Computed values

formula	space group	theory	density [g/cm³]	mean distance to the nearest neighbour [Å]	lattice constant a [Å]
ordered In0.5Al0.5Sb	#216	GGA-PBEsol	5.019	2.715	12.68